Calculated properties

monoclinic MgMn₄Be₁₀As₁₀ (C2/m) | MS2 | site magnetic moment (max.) 4.27 μB | saturation magnetisation μ_0M_s 0.00 T | magnetic energy difference ΔE = E_other − EFM (lowest-energy other order) -39 meV per magnetic atom
triclinic CuSeF (P1̄) | r2SCAN | site magnetic moment (max.) 0.40 μB | saturation magnetisation μ_0M_s 0.00 T | absolute DOS spin polarization at EF 0.00 % | magnetic energy difference ΔE = E_other − EFM (lowest-energy other order) -30 meV per magnetic atom
orthorhombic Sr₃Ti₃O₈ (Cmmm) | r2SCAN (remark: the magnetic order is undecided) | site magnetic moment (max.) 0.16 μB | saturation magnetisation μ_0M_s 0.03 T | absolute DOS spin polarization at EF 54 % | magnetic energy difference ΔE = E_other − EFM (lowest-energy other order) 4 meV per magnetic atom
orthorhombic HgNpO₄ (Immm) | r2SCAN+U | site magnetic moment (max.) 0.81 μB | saturation magnetisation μ_0M_s 0.00 T | magnetic energy difference ΔE = E_other − EFM (lowest-energy other order) -2.5 meV per magnetic atom
lithiated spinel LiTiO₂ | r2SCAN | site magnetic moment (max.) 0.51 μB | saturation magnetisation μ_0M_s 0.00 T | absolute DOS spin polarization at EF 0.00 % | magnetic energy difference ΔE = E_other − EFM (lowest-energy other order) -8 meV per magnetic atom
SrYTi2O6 (Pmn21) | r2SCAN | site magnetic moment (max.) 0.36 μB | saturation magnetisation μ_0M_s 0.10 T | absolute DOS spin polarization at EF 98 % | magnetic energy difference ΔE = E_other − EFM (lowest-energy other order) 18 meV per magnetic atom
CeTa3Se6 (P6322) | r2SCAN (remark: the magnetic order is undecided) | site magnetic moment (max.) 1.06 μB | saturation magnetisation μ_0M_s 0.00 T
orthorhombic BaN₄ (Pmmn) | r2SCAN | site magnetic moment (max.) 0.10 μB | saturation magnetisation μ_0M_s 0.00 T | absolute DOS spin polarization at EF 0.00 %
orthorhombic NiPt₃O₆ (Pbam) | r2SCAN+U | site magnetic moment (max.) 1.73 μB | saturation magnetisation μ_0M_s 0.00 T | magnetic energy difference ΔE = E_other − EFM (lowest-energy other order) -4 meV per magnetic atom
cubic Ca₃InO (Pm3̄m) | r2SCAN (remark: the magnetic order is undecided) | site magnetic moment (max.) 0.11 μB | saturation magnetisation μ_0M_s 0.03 T | absolute DOS spin polarization at EF 9 %
orthorhombic Fe₃Al₂B₂ (Cmmm) | r2SCAN (remark: the magnetic order is undecided) | site magnetic moment (max.) 1.78 μB | saturation magnetisation μ_0M_s 0.00 T | absolute DOS spin polarization at EF 0.00 % | magnetic energy difference ΔE = E_other − EFM (lowest-energy other order) -1 meV per magnetic atom
rhombohedral Mg₂IrTcO₆ (R3) | r2SCAN (remark: the magnetic order is undecided) | site magnetic moment (max.) 1.29 μB | saturation magnetisation μ_0M_s 0.22 T | absolute DOS spin polarization at EF 100 % | magnetic energy difference ΔE = E_other − EFM (lowest-energy other order) 3 meV per magnetic atom
monoclinic La₈Cu₇O₁₉ (C2/c) | r2SCAN+U | site magnetic moment (max.) 0.63 μB | saturation magnetisation μ_0M_s 0.00 T | magnetic energy difference ΔE = E_other − EFM (lowest-energy other order) -99 meV per magnetic atom
rhombohedral Fe₇O₈ (R3m) | r2SCAN (remark: the magnetic order is undecided) | site magnetic moment (max.) 3.74 μB | saturation magnetisation μ_0M_s 0.00 T | absolute DOS spin polarization at EF 0.00 % | magnetic energy difference ΔE = E_other − EFM (lowest-energy other order) -3 meV per magnetic atom
rhombohedral AlTiO₃ (R32) | r2SCAN (remark: the magnetic order is undecided) | site magnetic moment (max.) 0.66 μB | saturation magnetisation μ_0M_s 0.25 T | absolute DOS spin polarization at EF 100 % | magnetic energy difference ΔE = E_other − EFM (lowest-energy other order) -0.9 meV per magnetic atom
rhombohedral Sr₆Ni₅O₁₅ (R3̄) | r2SCAN+U (remark: the magnetic order is undecided) | site magnetic moment (max.) 1.67 μB | saturation magnetisation μ_0M_s 0.07 T | magnetic energy difference ΔE = E_other − EFM (lowest-energy other order) 0.0 meV per magnetic atom